crystal; symmetry; system; theory; result; measured
Na₅AgAs₂S₈; Pm, monoclinic; +1.5% uniaxial strain along [010], other dimensions held; r2SCAN+D3(BJ); theoretical band gap 2.01 eV; -
MoRu₈; I4/mmm, tetragonal; on the lattice of MoNi8; DFT (PBEsol); density of states within about 0.2 eV of the Fermi level 0.741 states/eV per atom; -
Zr₆RuCd₂; P6̄2m, hexagonal; -; DFT (PBEsol); volume 20.8 Å³ per atom; -
ordered GaSb₀.₂₅As₀.₇₅; P6₃mc, hexagonal; -; MN15-L; theoretical band gap 0.92 eV; GaSb0.25As0.75 (alloy, F-43m): band gap 1.08 eV (film, 300 K, photoemission)
Lu₂CCl₂; R3̄m, rhombohedral; at 1 GPa; HSE06+D3; volume 20.1 Å³ per atom; -
Cs₂InF₅; P4/mmm, tetragonal; -0.75% biaxial strain in the (001) plane; DFT (PBEsol); volume 22.8 Å³ per atom; -
Ni2CuIn5; Imm2; at 4 GPa; r2SCAN meta-GGA; "lattice constant a 3.025 Å; lattice constant b 4.209 Å; lattice constant c 23.40 Å; density 8.415 g/cm³; mean distance to the nearest neighbour 2.676 Å; shortest distance from In to its first shell of neighbours 2.594 Å"; -
Cu₂SnTe₃; Imm2, orthorhombic; +1% biaxial strain in the (010) plane; DFT (PBEsol); volume 28.3 Å³ per atom; -
LaNi₂In; Pmma, orthorhombic; -; r2SCAN meta-GGA; formation energy -0.44 eV per atom; -
Hf₃Co₄Al; R3̄m, rhombohedral; on the lattice of Hf3Ru4Al; DFT (PBEsol); elastic Debye temperature 329.9 K; -
Nb₂BiS₆; C2/m, monoclinic; -0.5% biaxial strain in the (001) plane; r2SCAN meta-GGA; volume 23.4 Å³ per atom; -
CrPt; Pmma, orthorhombic; -3% biaxial strain in the (001) plane; r2SCAN meta-GGA; magnetic moment 0.00 μB per atom; -